Computed values

H/Si(110) (H-capped everywhere but the reacting site), band of the rock of SiH3 bonded to Ge (mixed with the rock of SiH3 bonded to Si; 2 modes per cell) at the reacting site after the step Si2H6(g) → SiH3* + SiH3* (at two bonded surface atoms (bare Si and bare Ge)), 1.3 nm² per periodic cell; r2SCAN+rVV10 (remark: the product may have lower forms); band composition (share of the assigned motion) 68 %
the reactant complex of the gas-phase ligand exchange RuHF4 + AlH3 → RuH2F3 + AlH2F, quartet; ωB97M-V//ωB97X-D3(BJ) (ωB97X-V for some structures) (remark: not checked against measurements); H − H(separated reactants) at 298 K -180.2 kJ/mol
W2N (space group I41/amd, No. 141), free-standing (100) slab, 0.43 nm thick,, number of atomic layers: 2, T: 300 K, transport axis: [010]; PBEsol on rescaled r2SCAN geometries (remark: not checked against measurements); conductance per unit width in the ballistic limit (Fermi energy shifted by -0.2 eV) 6.53 G₀/nm; conductance per unit width in the ballistic limit (Fermi energy shifted by -0.1 eV) 6.26 G₀/nm; conductance per unit width in the ballistic limit (Fermi energy shifted by +0.1 eV) 5.43 G₀/nm; conductance per unit width in the ballistic limit (Fermi energy shifted by +0.2 eV) 4.50 G₀/nm
bare MgO(100) surface, C atom (in C5HF6O2; bonded to H and 2 C) of reacted hexafluoroacetylacetone (enol) (split into C5HF6O2 (on Mg) and H (on O)), at a coverage of 0.71/nm²; r2SCAN ΔSCF on r2SCAN+rVV10 geometries (remark: its lab check passed, but had no case like this; other products may be lower; less sure, as electrons probably drifted into a level that the hole pulls down); BE(C 1s) relative to E_vac of the surface prior to adsorption (single-line experimental calibration) 289.49 eV
bixbyite Y2O3, zirconium-on-yttrium substitution next to an oxygen self-interstitial, charge +1, C1 symmetry, atom: the defect's O, with 1 O, 1 Zr and 2 Y as neighbours; r2SCAN meta-GGA; on-site IFC along the stiffest principal axis (rest of the lattice fixed) 27.7 eV/Å²; on-site force constant along the intermediate principal axis (all other atoms fixed) 13.5 eV/Å²; on-site force constant along the softest direction (all other atoms fixed) 4.86 eV/Å²
clean GaN(000-1)-2×2 with Ga adatoms, reaction B(C2H5)3(g) → B(C2H5)2* + C2H5* (dissociative adsorption; B(C2H5)2 goes to the N rest atom and C2H5 to the Ga adatom) at an adatom and the nearest rest atom (bare Ga and bare N), 1.05 nm² cell; r2SCAN+rVV10 (remark: not checked against measurements); reactant adsorption energy (negative if bound) -1.12 eV; reaction energy relative to the separated reactants -3.17 eV
W2C (space group P-31m, No. 162), interstitial nitrogen atom, N on the C site with the host atom pushed off it, p(N2) = 1 bar, assuming no compound formation; r2SCAN meta-GGA (remark: not checked against measurements; the lowest interstitial has a host atom off its site, which may take a high barrier to reach; in the undisturbed crystal it would dissolve less, bind to vacancies more strongly and perhaps move faster); log10 of the nitrogen solubility (atoms per host atom) at 100 °C -17.4; log10 of the nitrogen solubility (atoms per host atom) at 400 °C -11.6; log10 of the nitrogen solubility (atoms per host atom) at 800 °C -8.8
amorphous In-Ga-Zn oxide (In:Ga:Zn = 2:3:1), Ga atom (bonded to 4 O; 3.27 Å from the defect) at an O vacancy (charge +2; the missing O was bonded to 2 In and 2 Ga; nearest metals Ga at 2.1 Å, In at 2.3 Å, Ga at 2.4 Å, In at 2.7 Å and Ga at 3.3 Å); HSE06 on r2SCAN geometries (remark: such values missed their lab check; a learned potential made the glass; the sign means little, as η is near 1); ⁷¹Ga quadrupolar coupling constant C_Q 18.7 MHz
N2H4* → 2 NH2* on I-precovered Mo(321) (6.3 I/nm²), slab cell with a surface area of 1.11 nm²; harmonic transition-state theory on rev-vdW-DF2 (remark: this method missed its lab check on clean surfaces' barriers; the barrier may be too high, as the path starts above the reactants' lowest state); log10 of the forward rate coefficient in s⁻¹ at 200 °C 6.5; log10 of the forward rate coefficient in s⁻¹ at 300 °C 7.7; log10 of the forward rate coefficient in s⁻¹ at 400 °C 8.5; log10 kb (s⁻¹ per site, unit coverages) at 300 °C -16.7
amorphous phase of Y2Si2O7, reaction Y-O + NH3 → Y-NH2 + H-O of one molecule with one Y-O bond, at a representative 2.3 Å Y–O bond, with the attacked Y coordinated by 7 O, and the leaving O by 1 Si and 3 Y at 98°, 105° and 129° to that bond; PBE0-D3(BJ) on r2SCAN+rVV10 geometries (remark: not checked against measurements; a learned potential made the glass; the search is unsure in glasses with a metal); encounter complex energy relative to the infinitely separated molecule and glass -0.13 eV
atomic H adsorbed on Si-terminated CoSi2(111) precovered with 2.7 (Cp) per nm², slab cell with a surface area of 1.49 nm²; rev-vdW-DF2 (remark: this method missed its lab check on clean surfaces; the search may have missed a lower arrangement of the layer; the clean surface's cell may differ in width); change in adsorbate binding energy from the clean surface (positive = weakened, negative = strengthened) -0.01 eV
amorphous ternary oxide containing indium and zinc in a mole ratio of 5 to 1, O atom (neighbours Zn at 1.98 Å (which has 4 O), In at 2.13 Å (4 O), In at 2.14 Å (6 O), In at 2.23 Å (6 O)), no defects, quench #4, broadening = 1 eV, energy calibrated to expt. ZnO peak; LAK with a full core hole on r2SCAN geometries (remark: such values missed their lab check; a learned potential made the glass); oxygen K-edge XAS onset (0.25 Mb cross-section threshold) 532.06 eV; center of gravity of the O K-edge absorption from 528 to 548 eV 537.96 eV; E_peak (O K-edge XAS, peak 1 of 2) 534.5 eV; absorption peak position E_peak at the O K edge (peak 2 of 2) 536.3 eV
shorted FeCAP made of (111)-oriented Pca21 ZrO2 and Ru(0001) electrodes, 6 cation planes thick, hcp Ru strained to fit the film, abrupt single-domain model, polarization counted from cubic fluorite, with 1 O added for each outermost cation at its top interface; LDA on r2SCAN+rVV10 geometries (remark: not checked against measurements; such voltages were far off in lab checks, mostly with the wrong sign); built-in voltage Vbi (top minus bottom electron barrier, D = 0) 0.45 V
reaction SiHCl3* → SiCl3* + H* on Ru/Si-terminated CsCl-type RuSi(110) with 6.2 CO per nm² preadsorbed, slab cell with a surface area of 0.97 nm²; RPBE//rev-vdW-DF2 (remark: DFT didn't follow the whole path; the reactant is unbound in this method, so this means little); energy barrier for the surface reaction from the adsorbed initial state 0.81 eV
amorphous phase of As2Se3, reaction As-As + HCl → As-Cl + H-As of one molecule with one As-As bond, one 2.55 Å target bond screened for a low TS, attacked As coordinated by 2 Se and 1 As, leaving As coordinated by 1 Se and 2 As at 85° and 101° to the bond; r2SCAN+rVV10 (remark: barely checked against measurements; a learned potential made the glass; probably about 0.2 eV too low, to judge by coupled cluster on molecules; the highest of 2 saddles; a higher saddle may lie on the way); energy of the activated complex relative to the free gas and the bare glass 0.54 eV; activation energy relative to the molecule's lowest-energy state next to the bond 0.99 eV
the reaction H2O* + O* → 2 OH* on Ru(10-15) precovered with 8.9 O per nm², 1.35 nm² cell; r2SCAN+rVV10//rev-vdW-DF2 (remark: not checked against measurements; the layer rearranges into a higher form than its reference, and a lower one may exist; the search may have missed a lower arrangement of the layer); surface reaction energy ΔE, each adsorbate in its own cell -0.24 eV
amorphous In-Ga-Zn-O (In:Ga:Zn = 1:3:6), Zn atom (bonded to 4 O; 2.11 Å from the defect) at an O vacancy (charge +2; the missing O was bonded to 4 Zn; nearest metals Zn at 2.1 Å, Zn at 2.6 Å, Zn at 2.8 Å, Zn at 2.9 Å and Ga at 3.5 Å); r2SCAN meta-GGA (remark: such values missed their lab check; a learned potential made the glass); ⁶⁷Zn C_Q 29.9 MHz; asymmetry parameter of the nuclear quadrupole interaction 0.83
tetragonal rutile SnO2, tantalum-on-tin substitution next to a zinc-on-tin substitution, charge 0, spin 1/2, about Cs symmetry, nucleus: Sn with 6 O at 2.01 to 2.14 Å, 2.14 Å from the atom with the most spin; r2SCAN on HSE06 geometries (remark: the isotropic part lacks core polarization); isotropic ¹¹⁹Sn hyperfine coupling constant A_iso 151 MHz; A_dip(¹¹⁹Sn) (A∥ = A_iso + 2A_dip) 5.31 MHz
amorphous In-Ga-Zn oxide (In:Ga:Zn = 5:1:3), In atom (neighbours O at 2.07, 2.12, 2.15 and 2.23 Å; nearest metal Ga at 2.98 Å; 2.04 Å from the defect) with the most spin in its sphere at an O vacancy with one H 2.3 Å away (charge 0; as H on metal; the missing O was bonded to 3 In and 1 Zn; the metals nearest to the vacant site are In at 1.9 Å, In at 2.0 Å, In at 2.7 Å, Zn at 2.7 Å and In at 3.4 Å); r2SCAN meta-GGA (remark: not checked against measurements; a learned potential made the glass; the structure isn't a minimum in HSE06; this method's Ga and In couplings were 30 to 70% too small in two measured radicals; the isotropic part lacks core polarization; this form is never the stable one in HSE06); ¹¹⁵In Fermi contact hyperfine coupling 1529 MHz; smallest-magnitude principal value of the ¹¹⁵In hyperfine tensor 1464 MHz; ¹¹⁵In A-tensor principal value (middle by absolute value) 1467 MHz; principal ¹¹⁵In hyperfine coupling constant of greatest magnitude 1657 MHz
β-Si3N4, vacancy on the nitrogen sublattice next to an interstitial hydrogen atom, N site with 3 Si ligands, mean bond length 1.73 Å, net spin moment 0 μB when the charge is +2 and 1 μB when it is +1; HSE06 hybrid DFT (remark: one charge is never the lowest (negative U)); (2+/+) double donor level above the valence band 2.28 eV; (2+/+) double donor level below the conduction band 3.48 eV
TiN (space group Fm-3m, No. 225), cleavage along a (100) plane doped with P at N sites, 2.79 P/nm² (1 per 4 in-plane primitive cells), charge-neutral cell, cleavage between planes 2.12 Å apart, Ti and N outermost on both faces, P on the relaxed post-cleavage surface; r2SCAN meta-GGA; net Bader charge of phosphorus -1.44 e; d_min(P-Ti) 2.467 angstrom; P height above the topmost host atom 0.96 angstrom
amorphous In-Ga-Zn-O (In:Ga:Zn = 2:1:2), O atom (bonded to 2 Ga and 2 Zn; 3.90 Å from the defect) at an O vacancy (charge +2; the missing O was bonded to 2 In and 1 Zn; nearest metals In at 2.3 Å, Zn at 2.6 Å, Zn at 2.8 Å, In at 2.9 Å and Zn at 3.2 Å); r2SCAN meta-GGA (remark: not checked against measurements; a learned potential made the glass; without the cell's charged background, about 0.2 eV higher per unit of positive charge; with the core hole its sign may differ); initial-state chemical shift of the O 1s binding energy from its mean in the defect-free film 0.54 eV; defect-induced initial-state shift in the O 1s binding energy of the same atom 0.19 eV
second transition state in the aqueous cleavage of the Si-O bond of SiF-O at a corner of the cube Si8O12, whose other corners bear H (a cluster model of SiO2) by H3PO4, 3 further explicit waters, etchant at 1 mol/L, associative path; at this point: Si-O breaks and 2 H transfers; B3LYP-D4/C-PCM; Si-O bond distance (bond to the leaving group) 1.947 angstrom; magnitude of the unstable-mode frequency 416 cm⁻¹
pristine (-111) facet of m-HfO2, N atom (in C2H6N; bonded to 2 C, and to Hf of the surface) of the adsorbed product of the step Sn(NMe2)4 → Sn(NMe2)3* + NMe2*, at a coverage of 0.76/nm²; r2SCAN on r2SCAN+rVV10 geometries (remark: the product may have lower forms); Q_Bader of N (ground state) -1.27 e; Bader charge on N in the core-hole state, including the charge of the hole -1.20 e; extra electrons in the adsorbate's Bader volumes with the core hole relative to the ground state (overestimate of charge transfer) 0.28
Pd on Al sites at the (211) twin boundary in θ-CuAl2, one impurity atom per 0.74 nm²; RPBE (remark: not checked against measurements); Rice-Wang change in work of separation per solute atom, solute at its most stable site on either fracture surface (negative if embrittling) -0.09 eV
TiB2 (space group P6/mmm, No. 191), niobium diffusion by exchange with a vacancy, Ti-site substitutional–vacancy pair, vacancy also on the Ti site; PBEsol on r2SCAN geometries (remark: not checked against measurements; may not be converged with the cell's size); binding energy of the solute–vacancy pair (positive values mean binding) 0.26 eV
CH3CHCHC(ads) → CH2CHCHC(ads) + H(ads) on the Ir(100) surface; RPBE//rev-vdW-DF2; energy barrier for the surface reaction from the adsorbed initial state 0.75 eV
4H-SiC, boron-on-carbon substitution next to an interstitial fluorine atom, 4H polytype, charge -1, spin 1/2, on the quasi-cubic site of C, about Cs symmetry, nucleus: Si with 3 C at 1.87 to 1.90 Å and 1 B at 1.91 Å, 1.91 Å from the atom with the most spin; r2SCAN on HSE06 geometries (remark: this charge is never the stable one); Voronoi atomic spin population ρ 0.041 electrons
amorphous In-Ga-Zn-O (In:Ga:Zn = 5:1:6), In atom (bonded to 4 O; to 5 O without the defect; 2.37 Å from the defect) at an O vacancy (charge 0; the missing O was bonded to 2 In and 1 Ga; nearest metals In at 1.6 Å, Ga at 1.7 Å, In at 2.4 Å, Zn at 3.3 Å and In at 3.6 Å); HSE06 on r2SCAN geometries (remark: such values missed their lab check, which had only other elements; a learned potential made the glass; it may ionize in a larger cell); ¹¹⁵In nuclear quadrupole coupling constant (C_Q) -239 MHz
Ni(cyclo[CCHCHCHCH]) adsorbed on Al-terminated Ni2Al3(10-11); r2SCAN+rVV10//rev-vdW-DF2 (remark: the same calculation in rev-vdW-DF2 missed its lab check); formation energy w.r.t. Ni(s) + CH4(g) + H2(g) 4.86 eV
rutile TiO2, clean (110) surface, ordered monolayer of the carboxylic acid C5H10O2 (R-COOH → RCOO* + H*, R = butyl, H* on a surface anion), molecules packed at 3.49 per nm², 2 to a cell; r2SCAN+rVV10 on rev-vdW-DF2 geometries (remark: not checked against measurements; sensitive to the slab's thickness; protons moved, so the layer isn't quite the equation's product); grafting energy per molecule from the vapour onto the ungrafted surface (favourable when negative) -2.09 eV
bilayer of GaSe-type GaInTe2 (Te-Ga-In-Te from the bottom) on GaSe-type GaInTe2 (Te-In-Ga-Te from the bottom) sliding from AbbA BccB to AbbA CaaC stacking, stacking sequence read from the bottom up, capital letters denote anions; r2SCAN+rVV10 (remark: not checked against measurements); EDW (shear wall, FK model) 0.691 eV/nm; γDW (tensile, Frenkel-Kontorova) 1.134 eV/nm; domain wall width w_tensile (FK model) 6.07 nm